DFT results

zirconium cobalt silicide (ZrCo3Si2) in P6/mmm by DFT (PBEsol) => DOS near E_F (about ±0.4 eV) 0.685 states/eV per atom
MgCd3Zn2O6 in Cm by RS-DDH => calculated largest gap near E_F 2.194 eV, calculated E_gap (HOMO-LUMO) 2.194 eV
intermetallic SrMgAg, (100)-oriented film, with a thickness of about 9 Å, orientation given in the ordered crystal's own axes by BLYP => work function 2.7 eV
Al3BAs2P2 in Cm by rev-vdW-DF2 => cell volume per atom 20 Å3/atom
La2Cu2O5 in Pbam, Gd substituting for La, 1 in 8 by PET-OMat-S (machine-learned potential) => substitution energy 0.2 eV
cesium palladium telluride (Cs2PdTe2) in C2/m by TM => cell volume per atom 37 Å3/atom
copper cobalt lead selenide (Cu2CoPbSe4) in Fmm2 by MACE-MPA-0 (machine-learned potential) => cell volume per atom 24 Å3/atom
potassium sodium palladium sulfide (KNaPdS2) in Cmc2_1 by PET-OMat-S (machine-learned potential) => G_Hill 17.07 GPa, polycrystalline Young's modulus (Hill) 43.94 GPa, VRH Poisson's ratio 0.287, polycrystalline longitudinal sound velocity 4.122 km s⁻¹, transverse acoustic velocity v_T in polycrystalline form 2.252 km s⁻¹, θ_D^el 263.1 K
intermetallic Au13Ag3 in Amm2, neutral Au monovacancy (VAu) (site 1 of 7), calculated in a cell of 32 atoms by hybrid DFT (HSE06) => DOS near E_F (about ±0.4 eV) 0.227 states/eV per atom
indium gallium aluminum telluride (In3GaAl2Te6) in Cm by PBEsol+D3(BJ) (remark: doubtful: it includes the strain energy of another functional's geometry) => alloy formation enthalpy from the C2/m parent compounds Ga2AlTe3 and In2AlTe3 7.948 meV atom⁻¹
intermetallic Sc2FeAu in P4/mmm, neutral antisite Sc on the Fe sublattice (ScFe), 32-atom supercell, referenced to the pure elements by DFT (r2SCAN) => formation enthalpy 0.9 eV
barium strontium rhodium germanide (BaSrRhGe) in R3m, neutral N interstitial (N_i), 28-atom supercell, referenced to the pure elements by PET-OMAD-S (machine-learned potential) => formation enthalpy 0.4 eV
yttrium platinum germanide (YPt2Ge2) in Cmme, As dopant on a Ge site (AsGe) (4-fold site), 1 out of 12 by DFT (r2SCAN) => substitution energy 0.3 eV
(10-10) intermetallic ScZn2 surface in P6_3/mmc, t_film = 4.5 Å by r²SCAN+rVV10 => work function 3.7 eV
U2N2Te in I4/mmm by hybrid DFT (HSE06) => largest atomic spin magnetic moment 1.537 Bohr magnetons
rubidium lithium vanadium fluoride (Rb2LiVF6) in Fm-3m, Ti dopant on a vanadium site (Ti_V), 1 out of 4 by MS-PBEl (remark: doubtful: the average over energy may be far from the value at the Fermi level itself, and can even change the other way) => DOS near E_F (about ±0.4 eV) 0.220 states/eV per atom